First-principles data

trisilylamine adsorbed on dried amorphous SiO2, with strained, exposed Si and 1.4 free OH per nm², coverage 0.69 per nm², reacted: split into Si2NH6 (on Si) and SiH3 (on O), 1 Si-N bond opened; HSE06-D3//r²SCAN+rVV10 (remark: the same calculation in r2SCAN+rVV10 missed its lab check; one small patch, and a learned potential made the glass; the surface is metastable, as it has a lower form; other products may be lower); ΔE_ads, reactive, from the gas phase (exothermic < 0): -2.67 eV
CO₂ adsorption on OH- and H-covered Si(100)-2×1, one OH and one H per dimer, all OH on the same side of the row, coverage 0.85 per nm², reacted: 1 of its O on 1 Si, its C on 1 Si, inserted into a surface bond, and in the surface 1 Si-Si bond opened; ωB97M-V//r²SCAN+rVV10 (remark: not checked against measurements; other products may be lower); ΔE_ads, reactive, from the gas phase (exothermic < 0): -0.83 eV